Simulation summary

According to PBEsol on HSE06 geometries, a zirconium–scandium defect pair (Zr_{Hf}–Sc_{Hf}) in ferroelectric orthorhombic hafnium(IV) oxide (charge 0, spin 1/2, about C1 symmetry, nucleus: Hf with 7 O at 2.02 to 2.25 Å, 2.25 Å from the atom with the most spin) (remark: the electron may be partly the host's own; the isotropic part lacks core polarization) has an isotropic ¹⁷⁷Hf hyperfine coupling a of -11.7 MHz and an axial ¹⁷⁷Hf hyperfine coupling b (A∥ = a + 2b) of -0.39 MHz.